Simulation summary

Q: What does r2SCAN give for orthorhombic CuSnSbS4 (space group Imma)?
A: The modulus of rigidity is 26.3 GPa, the tensile modulus is 70.3 GPa, the ν is 0.33, the crystallographic density Dx is 4.70 g/cm^3, the inverse volume compressibility is 70.5 GPa and the AU is 0.28.

Task: estimate the r2SCAN result for rhombohedral SrAg6F8 (space group R-3).
Answer: elastic stiffness constant C11 71.7 GPa, elastic stiffness constant C12 57.9 GPa, elastic stiffness constant C13 59.3 GPa, elastic stiffness constant C33 61.3 GPa, elastic stiffness constant C44 17.2 GPa and elastic stiffness constant C14 -3.8 GPa

Q: What does r2SCAN+U give for monoclinic Ba2CuMo2F14 (space group C2/c)?
A: The atomic volume is 15 Å³ per atom.

Task: estimate the r2SCAN result for tetragonal Sc5Mg4Au (space group P4/mmm).
Answer: DOS at EF 0.76 per eV per atom

Task: estimate the r2SCAN result for tetragonal MnPt5Cu2 (space group I4/mmm).
Answer: d(log moment)/d(log volume) 0.41 and inverse volume compressibility 218 GPa

Task: estimate the r2SCAN result for trigonal TlInCr2O8 (space group P-3m1).
Answer: effective mass of holes in the a–b plane 3.1 m0 and hole eff. mass (c direction) 5.6 m0

Task: estimate the r2SCAN+rVV10 result for tetragonal BaMgBiSb (space group I4/mmm).
Answer: intensity reflection coefficient at 450 nm 33 %, intensity reflection coefficient at 550 nm 26 %, intensity reflection coefficient at 633 nm 19 % and intensity reflection coefficient at 650 nm 18 %

Task: estimate the r2SCAN result for cubic Ba3Bi4O12 (space group Im-3m).
Answer: reflection dip wavelength λ_dip 700 nm and reflectance R(λ_dip) 4 %

Task: estimate the r2SCAN result for orthorhombic Ir6Zn5Si (space group Immm).
Answer: PDOS(EF) of iridium 5d orbitals per eV per atom of Ir 0.42, PDOS(EF) of zinc 3d orbitals per eV per atom of Zn 0.022 and PDOS(EF) of silicon 3p orbitals per eV per atom of Si 0.14

Task: estimate the r2SCAN result for monoclinic Sr2MnPaS6 (space group P21/c).
Answer: current spin polarisation P 100 %

Q: What does r2SCAN give for monoclinic CaAg11Zn (space group C2/m)?
A: The real part ε1 of the complex permittivity for 633 nm light is -18 and the Im(ε) at 633 nm is 5.8.

Q: What does r2SCAN give for tetragonal Ba2Zn4Ga3Al (space group P-4m2)?
A: The intensity reflection coefficient at 450 nm is 55 %, the intensity reflection coefficient at 550 nm is 54 %, the intensity reflection coefficient at 633 nm is 50 % and the intensity reflection coefficient at 650 nm is 50 %.

Task: estimate the r2SCAN result for tetragonal YCrRh4Ga2 (space group P4/mmm).
Answer: 4s orbital population per Ga atom (occupied states) 1.1, occupied Ga 4s band center relative to the Fermi level -7.05 eV, 4p orbital population per Ga atom (occupied states) 2.2 and occupied Ga 4p band center relative to the Fermi level -3.53 eV

Q: What does r2SCAN give for monoclinic Y2Au3Si2 (space group C2/m)?
A: The dNN(Au–Si) is 2.56 Å and the dNN(Y–Si) is 2.93 Å.

Task: estimate the r2SCAN+rVV10 result for triclinic C8H10BrNO (space group P-1).
Answer: elastic stiffness constant C44 12.2 GPa, elastic stiffness constant C55 9.8 GPa, elastic stiffness constant C66 11.5 GPa, elastic stiffness constant C14 0.5 GPa, elastic stiffness constant C15 4.3 GPa and elastic stiffness constant C16 -0.7 GPa

Task: estimate the r2SCAN result for K3HF2 (space group Immm).
Answer: electric field gradient Vzz at H 0.021 ×10²¹ V/m², (Vxx − Vyy)/Vzz at the H site 0.90, H NQCC (absolute value) 0.0015 MHz, highest-frequency H NQR line 0.0014 MHz, electric field gradient Vzz at F -0.114 ×10²¹ V/m² and (Vxx − Vyy)/Vzz at the F site 0.98